InGaAsSb (#160), Pb-on-In substitution (Pb_In), 1 out of 7 / PET-MAD-S 1.6 (machine-learned potential) / substitution energy: 0.89 eV
beta-nickel diarsenide, Cu-on-Ni substitution (Cu_Ni), 1 out of 8 / PBEsol / substitution energy: 1.17 eV
Ni3PtSi4 (Pm), Ag substituting for Ni (site 2 of 3), 1 in 12 / SevenNet-l3i5 (machine-learned potential) / substitution energy: 2.41 eV
Cu2InAlO4 (#166), Ge-on-Al substitution (Ge_Al), 1 out of 4 / r2SCAN (remark: doubtful) / substitution energy: 5.23 eV
ZrSSe (#187), Sb-on-Se substitution (Sb_Se), 1 out of 8 / SevenNet-0 (machine-learned potential) (remark: doubtful: it includes the strain energy of another functional's geometry) / substitution energy: 2.22 eV
CsCl-type LaHg (#221), Na-on-La substitution (Na_La), 1 out of 16 / rSCAN (remark: doubtful: it includes the strain energy of another functional's geometry) / substitution energy: 0.46 eV
tetragonal SrC2 (I4/mmm), La substituting for Sr, 1 in 8 / r2SCAN / substitution energy: -0.28 eV
GeSi3 (#160), P-on-Si substitution (P_Si) (next to 3 Ge and 1 Si), biaxial ε∥ = +1.5% in (0001) ({111} in cubic indices), 1/21 substitution / PBE / substitution energy: 0.32 eV